Calculated properties

TASK on r2SCAN+rVV10 geometries gives a short-circuited TiN(111)/Al0.67Sc0.33N(0001)/TiN(111) capacitor with a wurtzite film and Ti-terminated electrodes (8 cation planes thick, ordered alloy with zigzag chains of the rarer cation, rock-salt TiN strained to fit the film, abrupt single-domain model, with 1/3 N removed for each outermost cation at its top interface, polarized away from the top interface) (remark: not checked against measurements; the electrode is strained by up to 5.6%) an electron barrier shift ΔΦ_e at the upper interface (nonstoichiometric minus stoichiometric) of -0.33 eV.
LDA predicts that polar orthorhombic (Pca21) ZrO2 with Al on 6.25% of the cation sites and compensating vacancies on 1.56% of the O sites ((001) film at 0% biaxial strain, one quasi-random Zr30Al2O63 cell, uniform polarization reversal with oxygen crossing the cation planes, through Pbcm) (remark: not checked against measurements) has a ΔE_sw (switching barrier) of 126.3 meV per formula unit, an energy of the switched state referenced to the as-built state, dopants staying on the same sites of 15.1 meV per formula unit and a spontaneous polarization P_s (half the switched charge along c) of 71.9 μC/cm2.
PW6B95-D3(BJ) on a saddle from the learned potential OrbMol-v2 predicts that the gas-phase ligand exchange Ir(acac)(CO)2 + AlI3 → IrI(CO)2 + Al(acac)I2 (acac: acetylacetonate) (remark: not checked against measurements; DFT didn't confirm this saddle) has an electronic energy of the transition structure in step 2 of the 2-step singlet mechanism referenced to the isolated reactants of -137.3 kJ mol⁻¹.
r2SCAN+rVV10 predicts that a surface Ga atom (bonded to 3 O, and to Cl of the adsorbate; 1.3 Å below the adsorbate-free surface's top heavy atom) beside reacted Si2Cl6 (split into Cl5Si2 (on O) and Cl (on Ga)) on OH-terminated amorphous InGaZnO4 (6.9 OH nm⁻²) (θ = 0.86 nm⁻²) (remark: one small patch, and a learned potential made the glass; the surface is metastable, as it has a lower form; other products may be lower) has a distance from Ga to its nearest bonded O neighbour of 1.82 Å, a length of the longest gallium–oxygen bond of 1.89 Å and an interatomic distance of the Ga-Cl bond (substrate to adsorbate) of 2.19 Å.
rev-vdW-DF2 gives EtCpH on Ir(211) (EtCpH: 1-ethylcyclopentadiene) a ΔZPE_ads of 0.02 eV, a net adsorbate charge (Bader partitioning of the electron density) of -0.04 e, a ΔΦ upon adsorption (1 adsorbate per 1.09 nm²) of -0.98 eV and a highest harmonic vibrational frequency of the adsorbate of 3091 cm^-1.
one-shot HSE06 on r2SCAN+rVV10 orbitals and geometries predicts that a free-standing (001) film of 6 cation layers cut from tetragonal (P42/nmc) Hf0.5Zr0.5O2 (indexed on a 3.6 × 3.6 × 5.2 Å cell, Hf and Zr in alternate planes, 2×1 cell, bare) (remark: not checked against measurements; it may have no barrier to the lower form; only metastable; the k-mesh can miss a band edge) has an average ionization potential of the two surfaces of 8.39 eV, an electron affinity E_vac − E_C (avg. of both sides) of 3.08 eV and a theoretical E_g (counting any surface states) of 5.3 eV.
DD-RSH-CAM gives a sodium dopant on a silicon site (Na_Si) in 3C-SiC a minimum Na–C interatomic distance in charge state 0 of 2.20 Å, an off-center distance of the Na dopant, charge state 0 of 0.01 Å, a minimum Na–C interatomic distance in charge state -1 of 2.18 Å, an off-center distance of the Na dopant, charge state -1 of 0.08 Å, a minimum Na–C interatomic distance in charge state -2 of 2.17 Å and an off-center distance of the Na dopant, charge state -2 of 0.07 Å.
PBEsol predicts that the band of the Hf-O stretch of O bonded to C and Hf (2 modes per cell) at the reacting site after the step O-H* + Hf(OMe)4 → O-Hf(OMe)3* + MeOH on SiO2(101) (α-cristobalite, 4.9 single silanols/nm²) (supercell cross-section 1.6 nm²) (remark: not checked against measurements; the product may have lower forms; less sure, as it couples to atoms that were held; rough, from few k-points) has an in-plane IR intensity per cell (x + y) of 34 km/mol.